Relaxed structures from a DFT study of the gas-phase ligand exchange HfI4 + Al(N(CH3)2)3 → Hf(N(CH3)2)I3 + Al(N(CH3)2)2I

They can include metastable forms and fragments. Learned potentials proposed many of the starting structures.

The products' complex (1 Al, 6 C, 18 H, 1 Hf, 4 I and 3 N atoms, singlet), relaxed in ωB97X-D3(BJ):
33
pbc="F F F"
Hf 0.553 -2.303 1.136
I 1.175 -4.391 -0.475
I -2.914 0.288 1.439
I -1.283 -3.254 2.788
I 2.894 -2.499 2.483
Al -0.744 0.335 0.208
C 1.931 0.56 1.008
H 1.79 1.648 0.9
H 2.737 0.368 1.731
H 2.261 0.158 0.039
N 0.679 -0.087 1.458
C 0.428 0.316 2.86
H 1.281 0.027 3.494
H -0.481 -0.163 3.243
H 0.289 1.409 2.925
C 0.348 -1.231 -1.84
H -0.113 -0.511 -2.535
H 1.353 -0.866 -1.584
H 0.472 -2.198 -2.349
N -0.485 -1.398 -0.629
C -1.728 -2.105 -1.009
H -2.354 -2.283 -0.127
H -1.483 -3.072 -1.476
H -2.311 -1.499 -1.723
C 0.591 2.123 -1.658
H 1.047 3.089 -1.36
H 1.384 1.364 -1.609
H 0.299 2.22 -2.723
N -0.545 1.788 -0.821
C -1.56 2.825 -0.925
H -1.166 3.809 -0.605
H -1.915 2.938 -1.968
H -2.432 2.594 -0.298
